Computed values

| compound | space group | system | theory | remark | result |
|---|---|---|---|---|---|
| VIr3 | P63/mmc, #194 | - | r2SCAN+rVV10 | doubtful: it includes the strain energy of another functional's geometry | E_f -0.55 eV/atom |
| SrMn2C2 | I4/mmm, #139 | - | hybrid DFT (HSE06) | - | transverse acoustic velocity vT in polycrystalline form 3.358 km s⁻¹; Debye temperature from elastic constants 466.9 K |
| AuIn2 | Fm-3m | -0.8% uniaxial strain along [111] | PET-OMAD-S (machine-learned potential) | - | energy relative to the unstrained structure 0.230 meV per atom; σ (uniaxial, tension positive) -0.398 GPa |
| VMoPt4 | Pmmm, #47 | - | PET-MAD-S 1.6 (machine-learned potential) | - | Hill shear modulus 113.7 GPa; isotropic Young's modulus in the Voigt–Reuss–Hill (VRH) scheme 292.9 GPa; Poisson's ratio (Hill) 0.288; polycrystalline longitudinal sound velocity 4.696 km s⁻¹; transverse acoustic velocity vT in polycrystalline form 2.561 km s⁻¹; Debye temperature from elastic constants 346.3 K |
| Ca3Sc2O6 | I4/mmm, #139 | at a pressure of 6 GPa | DFT (PBEsol) | without LO-TO splitting | ω_max(Γ) 743 cm^-1 |
| K2LiInCl6 | P-3m1, #164 | - | DFT (r2SCAN) | - | E_f -1.88 eV/atom |
| SbAu3 | Pmmn | - | DFT (PBEsol) | - | Debye temperature from elastic constants 111.7 K |
| Cd5ZnSeS3Te2 | Cm, #8 | ε_biax = -2% in the (010) plane | PET-OMAD-S (machine-learned potential) | without LO-TO splitting | ω_max(Γ) 300 cm^-1 |
| AuInS2 | R-3m, #166 | - | MACE-MPA-0 (machine-learned potential) | without LO-TO splitting | ω_max(Γ) 384 cm^-1 |
| HgGaS2 | I4/mcm, #140 | lattice fixed to that of InGaS2 | hybrid DFT (HSE06) | - | lowest Γ-point phonon frequency excluding acoustic modes (imaginary reported as negative) -247.2 cm^-1 |
| Ti2Pt2GeSi | R3m, #160 | ε_biax = -1% in the (0001) plane | MGGAC | - | computed band-gap energy 1.06 eV |
| Ag2MgGeS2Te2 | Fmm2 | - | DFT (PBEsol) | - | V/N 26.0 Å³/atom |
| Hf2SnS6 | P-3m1, #164 | - | SCAN+rVV10 | - | V/N 22.5 Å³/atom |
| NaScCdH6 | P-6, #174 | - | DFT (r2SCAN) | - | electron effective mass 0.53 m0 |
| Rh7Co | Fm-3m, #225 | - | hybrid DFT (HSE06) | not the ground state | compression modulus 262 GPa |
| AgAlSiTe2Se2 | C2, #5 | - | PET-OMAD-S (machine-learned potential) | - | compression modulus 33 GPa |
| In2Sb2TeSe5 | Pm, #6 | - | rVV10 | - | ρ_calc 5.805 g/cm^3; average nearest-neighbor distance ⟨dNN⟩ 2.832 Å; a-axis lattice constant 7.180 Å; lattice parameter b 4.167 Å; unit cell dimension c 9.829 Å; angle between the a and c axes of the conventional cell 104.4 ° |
| AgZr6Al | P4/mmm, #123 | lattice fixed to that of MgZr6Al | DFT (PBEsol) | - | room-temperature resistivity 69.9 micro-ohm cm |
| Ca2Ti2SnSiO10 | C2, #5 | - | B3PW91 | doubtful: it includes the strain energy of another functional's geometry | CaTiSiO5–CaTiSnO5 mixing energy (C2/c endmembers as reference) 13.58 meV per atom |
| CrSn2 | I4/mmm, #139 | - | PBEsol+DMFT | - | maximum dynamically screened moment of a d shell in the paramagnetic state 1.905 Bohr magnetons; largest equal-time local magnetic moment of any d shell 2.752 Bohr magnetons; quasi-particle mass in units of the bare band mass 3.462 |
| RuCuNiAl3 | P3m1, #156 | - | DFT (r2SCAN) | - | room-temperature resistivity 17.2 micro-ohm cm |
| YScPd2Ga2 | P-3m1, #164 | - | DFT (PBEsol) | - | D(E) averaged from about 0.2 eV below to about 0.2 eV above EF 0.559 states/eV per atom; Hill shear modulus 41.13 GPa; isotropic Young's modulus in the Voigt–Reuss–Hill (VRH) scheme 109.1 GPa; elastic stiffness c11 212.8 GPa; elastic stiffness c12 108.4 GPa; elastic stiffness c13 64.57 GPa |
| Hg2SnSiAs4 | I-4, #82 | - | DFT (PBEsol) | - | V/N 25.9 Å³/atom |
| PbHgS2 | P3m1, #156 | - | DFT (r2SCAN) | - | V/N 30.3 Å³/atom |